1. RuNi2Si6 (P-3m1, no. 164), (10-10) slab, film 6.7 angstroms in thickness: PET-OMat-S (machine-learned potential) γ_surf 1.30 J/m²
2. Ni2H (R-3m, no. 166), (11-20) slab, film 6.4 angstroms in thickness: MACE-MPA-0 (machine-learned potential) γ_surf 3.00 J/m²
3. GeSnO4 (P21/c, no. 14), (001) slab, film 7.7 angstroms in thickness: DFT (PBE) γ_surf 1.23 J/m²
4. stishovite (SiO2) (P42/mnm, no. 136), (001) slab, film 4.0 angstroms in thickness: r2SCAN+rVV10 (remark: doubtful: it includes the strain energy of another functional's geometry) γ_surf 3.51 J/m²; vs measured: SiO2 (amorphous): mean surface energy 0.259 J/m² (296 K, surface in air, HF solution calorimetry)
5. BaAg2TiS4 (I222, no. 23), (010) slab, film 3.5 angstroms in thickness: DFT (r2SCAN) γ_surf 0.30 J/m²
6. zinc-blende AlP, (110) slab, film 11.6 angstroms in thickness: MACE-MPA-0+D3(BJ) (machine-learned potential) γ_surf 1.12 J/m²
7. wurtzite CdS, (11-20) slab, film 12.4 angstroms in thickness: DFT (PBEsol) γ_surf 0.39 J/m²
8. VCoB2 (I-4m2), (100) surface, 4.4 Å film: PET-OMat-S (machine-learned potential) γ_surf 3.52 J/m²
9. scheelite LaNbO4, (001) slab, film 14.7 angstroms in thickness: DFT (PBE) γ_surf 0.62 J/m²
10. high-pressure rhombohedral KO3Cl, (11-20) slab, film 11.4 angstroms in thickness: LAK (remark: doubtful: it includes the strain energy of another functional's geometry) γ_surf 0.24 J/m²
11. LiNbO2 (P63/mmc, no. 194), (11-20) slab, film 4.3 angstroms in thickness: DFT (r2SCAN) (remark: doubtful: it includes the strain energy of another functional's geometry) γ_surf 2.38 J/m²
12. WMoC2 (P-3m1, no. 164), (10-10) slab, film 7.6 angstroms in thickness: DFT (PBE) γ_surf 2.32 J/m²